Simulation summary

[r2SCAN meta-GGA] a-InGaZnO₄ model prepared by cooling at 270 K/ps, Zn atom (bonded to 4 O at 1.94 to 2.08 Å), defect-free quenched configuration #1 (remark: such values missed their lab check; a learned potential made the glass): QCC C_Q for Zn-67 = 17.7 MHz, η (EFG) = 0.39